Computed values

When Sn on Al's site in zinc-blende AlP in F-43m (charge +1, no free-carrier scattering, 1e20 defects/cm³) is calculated with PBEsol (partly with r²SCAN force constants) + T-matrix and Boltzmann transport (remark: the same calculation in r2SCAN missed its lab check on dopants that give free carriers; the defect's scattering is probably a little low), the lattice thermal conductivity (LTC) at T = 200 K is 55.4 W m-1 K-1, the lattice thermal conductivity (LTC) at T = 400 K is 30.5 W m-1 K-1 and the lattice thermal conductivity (LTC) at T = 600 K is 21.2 W m-1 K-1. We ran r2SCAN on a S atom occupying a N lattice site in β-Si3N4 (N sublattice position coordinated by 3 Si atoms, mean separation 1.74 Å, total spin magnetization 1 μB (charge state -2), 0 μB (charge state -3), metastable state of the -3 defect) (remark: it has rearranged away from the named sites; one charge is never the lowest (negative U); such barriers missed their lab check, and real ones can be far lower) and found that its E_b,n (classical, CC diagram, q = -2 before capture) is 0.00 eV, its Marcus barrier for electron capture in charge state -2 is 0.00 eV and its Marcus barrier for hole capture in charge state -3 is 2.11 eV. We ran transition-state theory on rev-vdW-DF2//r²SCAN+rVV10 on MoO2Cl2 adsorbed on a full inhibitor layer of aniline (bound by aniline + OH* → C6H6N* + H2O; 4.3 per nm²) on amorphous InGaZnO4 with 6.9 OH/nm² (10 Pa gas pressure, 1.16 nm² cell) (remark: not checked against measurements; one patch of a glass that a learned potential made; the slab has a lower form; with estimated vibrations) and found that its log₁₀ of the equilibrium fractional surface coverage of the undissociated molecule at 400 °C, reactions excluded is -9.6. When N_S in freestanding 1L WS2 (2H phase, biaxial strain ε = −2%) is calculated with HSE06 (remark: a lower bound, as the guest's own compounds aren't counted; not checked against measurements), the formation energy of the neutral defect under W-rich conditions, with μ_N referenced to N2 gas is 0.58 eV and the formation energy of the neutral defect under S-rich conditions, with μ_N referenced to N2 gas is 1.93 eV.